Computed values

According to DFT (r2SCAN), a (111)-oriented surface of tetragonal Pt2RhSb (P4/mmm, no. 123) (Pt2RhSb termination above Pt2RhSb) has a γ_surf of 1.16 J/m^2.
At the DFT (r2SCAN) level, a (100)-oriented surface of chondrodite Mg5Si2O8F2 (Mg termination above F) shows a γ_surf of 1.31 J/m^2.
At the r2SCAN+rVV10 level, a (001)-oriented surface of tetragonal RbSn2Br5 (I4/mcm, no. 140) (half a layer of Rb termination above 2 Br) shows a γ_surf of 0.24 J/m^2.
At the DFT (r2SCAN) level, a (2-1-11)-oriented surface of trigonal Zr6O (P-31m, no. 162) (3 Zr termination above O) shows a γ_surf of 1.74 J/m^2.
According to DFT (r2SCAN), a (110)-oriented surface of orthorhombic MoO3 (Pna2_1, no. 33) (half a layer of O termination above half a layer of O and Mo2O3) has a γ_surf of 0.31 J/m^2.
According to DFT (r2SCAN), the (01-11) surface of CsK2Sc(PO4)2 (P-3m1) (ending in half a plane of CsO2 over K) has a γ_surf of 0.60 J/m^2.
At the r2SCAN+rVV10 level, a (100)-oriented surface of orthorhombic Sr3As4 (Fdd2, no. 43) (2 As termination above 3 Sr) shows a γ_surf of 0.70 J/m^2.
At the DFT (r2SCAN) level, a (010)-oriented surface of monoclinic LuBiO4 (C2/c, no. 15) (2 O termination above Lu) shows a γ_surf of 1.01 J/m^2.
According to DFT (r2SCAN), the (100) surface of CaLa2O4 (Pnma) (ending in half a plane of Ca over O) has a γ_surf of 0.92 J/m^2.
At the DFT (r2SCAN) level, a (20-21)-oriented surface of trigonal InRu2O6 (P-3m1, no. 164) (4 O termination above Ru2O2) shows a γ_surf of 1.08 J/m^2.
According to DFT (r2SCAN), a (110)-oriented surface of orthorhombic Sc2ZrO (Cmmm, no. 65) (half a layer of Zr termination above Sc) has a γ_surf of 1.60 J/m^2.
According to r2SCAN+rVV10, a (131)-oriented surface of monoclinic La5YP6 (C2/m, no. 12) (La5YP6 termination above La5YP6) has a γ_surf of 0.82 J/m^2.
At the r2SCAN+rVV10 level, a (101)-oriented surface of orthorhombic Bi2Se3 (Se termination above Se) shows a γ_surf of 0.32 J/m^2.
At the DFT (r2SCAN) level, a (001)-oriented surface of orthorhombic Cs2CrO4 (Pnma, no. 62) (Cs termination above 2 O) shows a γ_surf of 0.20 J/m^2.
According to DFT (r2SCAN), the (40-1) surface of CaCu2Sn2 (C2/m) (ending in Cu over CaSn2) has a γ_surf of 0.65 J/m^2.
At the DFT (r2SCAN) level, a (001)-oriented surface of orthorhombic CaIrIn4 (Pmma, no. 51) (Ca termination above 2 In) shows a γ_surf of 0.93 J/m^2.
According to DFT (r2SCAN), a (11-20)-oriented surface of trigonal Rb2PtC2 (P-3m1, no. 164) (Rb2PtC2 termination above Rb2PtC2) has a γ_surf of 0.38 J/m^2.
At the DFT (r2SCAN) level, a (100)-oriented surface of orthorhombic Rh6Zn5Si (Immm, no. 71) (Rh6Zn5Si termination above Rh6Zn5Si) shows a γ_surf of 1.90 J/m^2.
According to DFT (r2SCAN), a (101)-oriented surface of tetragonal Sr2IrN2 (I4/mmm, no. 139) (Sr termination above N) has a γ_surf of 1.04 J/m^2.
At the DFT (r2SCAN) level, a (11-1)-oriented surface of monoclinic LaAsO3 (P2_1/m, no. 11) (O termination above AsO) shows a γ_surf of 0.46 J/m^2.
According to r2SCAN+U, a (010)-oriented surface of monoclinic BiMnO(PO4) (P2_1/c, no. 14) (O termination above O) has a γ_surf of 0.78 J/m^2.
According to r2SCAN+rVV10, a (0001)-oriented surface of hexagonal Ba3MoN3 (P6_3/m, no. 176) (Ba3MoN3 termination above Ba3MoN3) has a γ_surf of 0.68 J/m^2.
At the DFT (r2SCAN) level, a (100)-oriented surface of beta-Mn-type Pd3Ag2S (PdAg termination above PdS) shows a γ_surf of 0.98 J/m^2.
At the r2SCAN+U level, a (010)-oriented surface of monoclinic CoNb2(P2O7)3 (P2_1/c, no. 14) (O termination above O, half a layer of O and O) shows a γ_surf of 0.87 J/m^2.